First-principles data

Crystal	Space group	Case	Functional	Remark	Result
SiSe2	#14	O on the Se site (O_{Se}), Wyckoff site 4e at 0.49, 0.19, 0.73, growth conditions giving the lowest defect formation energy	r2SCAN+rVV10 with HSE06 band edges	-	defect formation energy of the 0 charge state for EF at the valence band edge 0.74 eV; defect formation energy of the -2 charge state for EF at the valence band edge 7.94 eV
BiInS3	#11	Co on the In site (Co_{In})	r2SCAN+rVV10 with HSE06 band edges	-	ZPL energy for hole capture by the -2 charge state 1.81 eV; Franck–Condon shift for hole capture at charge -2 0.21 eV; luminescence peak if a centre of charge -2 captures a hole radiatively 1.60 eV; emission bandwidth at room temperature for hole capture by a center of charge -2 0.24 eV
NiPtIrO6(10-10) slab	#163	outermost layer PtO2 (out of PtIrO4), subsurface IrO2 (out of PtIrO4) and Ni2O4	r²SCAN	-	γ_surf 1.53 J m⁻²
PrAs	Fm-3m	dilute Cu solute	r2SCAN+rVV10	it replaces As	E_sol at the solubility limit 0.45 eV; volume change ΔV -1.7 Å³ per solute atom
Ca2LaNbO6	#7	Ti on the Nb site (Ti_{Nb})	r2SCAN with HSE06 band edges	-	emission FWHM at room temperature for electron capture in charge state 0 0.69 eV
Sc5TaC4(001) slab	#12	outermost layer half a layer of Sc, subsurface Sc and C	r²SCAN	-	work function φ 3.42 eV
Ga3AlN4	#6	antisite N on the Ga sublattice (N_{Ga}), Wyckoff position 1b at (0.0, 0.5, 0.5), most favourable chemical potential limit for the defect	r2SCAN with HSE06 band edges	further charges may be stable	defect formation enthalpy with the Fermi energy at midgap 8.80 eV
Ge3Si13	#1	Si vacancy defect (Vac_{Si}), 1a site (0.5, 0.56, 0.81), most favorable growth conditions for the defect	r2SCAN with HSE06 band edges	further charges may be stable	defect formation enthalpy with the Fermi energy at midgap 3.45 eV